Computed values

crystal	case	method	remark	relative contribution of the named vibration to the band [%]
OH-terminated amorphous InGaZnO4 (6.9 OH nm⁻²)	band of the twist of SiH2 bonded to two O (mixed with the bend of OH bonded to two Zn; one mode per cell) at the reacting site after the step O-H* + O-SiH3* → (O)2SiH2* + H2 (earlier: SiH3(NiPr2) binds at O-H and loses NiPr2 as HNiPr2), cell area 1.2 nm²	r²SCAN+rVV10	one small patch, and a learned potential made the glass; the product may have lower forms	76
Q³ α-cristobalite SiO2(101) surface (4.9 SiOH nm⁻²)	band of the torsion of OH bonded to Si (mixed with the bend of SiH bonded to two N and O; the lower in wavenumber of 2 such; one mode per cell) at the reacting site after the step Hf-O-H* + SiH(NMe2)3 → Hf-O-SiH(NMe2)2* + HNMe2 (earlier: HfCl4 binds at O-H and loses Cl as HCl, then H2O replaces the grafted group's Cl with OH, releasing HCl (three times)), cell area 1.6 nm²	r²SCAN+rVV10	the product may have lower forms	54
aminated monoclinic HfO2(001) covered with bridging NH2 (3.8 per nm²) and bridging OH (3.8 per nm²)	band of the rock of CH3 bonded to Si (the highest in wavenumber of 3 such; 3 modes per cell) at the reacting site after the step N-H* + SiMe3(NMe2) → N-SiMe3* + HNMe2, cell area 1.1 nm²	r²SCAN+rVV10	the product may have lower forms	56
Ru(0001) with no preadsorbed species	band of the antisymmetric deformation of CH3 bonded to Ru and Si (mixed with the antisymmetric deformation of CH3 bonded to Si; the higher in wavenumber of 2 such; 2 modes per cell) at the reacting site after the step SiHMe3 → SiMe3* + H*, cell area 1.0 nm²	r²SCAN+rVV10	the product may have lower forms	73
clean monoclinic ZrO2(-111) surface	band of the rock of CH3 bonded to N (mixed with the antisymmetric N-C stretch of CH3 bonded to N; the 2nd highest in wavenumber of 3 such; 3 modes per cell) at the reacting site after the step SiMe3(NMe2) → SiMe3* + NMe2*, cell area 1.3 nm²	r²SCAN+rVV10	the product may have lower forms	72
hydroxylated alpha-Al2O3 (0001) carrying 15.3 × 10¹⁴ bridging OH/cm²	band of the wag of CH2 bonded to C and Zn (mixed with the rock of CH3 bonded to C; one mode per cell) at the reacting site after the step O-SiMe3* + ZnEt2 → O-ZnEt* + SiMe3Et (earlier: SiMe3(NMe2) binds at O-H and loses NMe2 as HNMe2), cell area 1.4 nm²	r²SCAN+rVV10	the product may have lower forms	49
amorphous Si3N4 with 4.3 NH2/nm² and 4.3 NH/nm²	band of the rock of CH3 bonded to N (mixed with the antisymmetric deformation of CH3 bonded to N; the highest in wavenumber of 4 such; 2 modes per cell) at the reacting site after the step N-H* + Hf(NMe2)4 → N-Hf(NMe2)3* + HNMe2, cell area 1.2 nm²	r²SCAN+rVV10	one small patch, and a learned potential made the glass; the product may have lower forms	69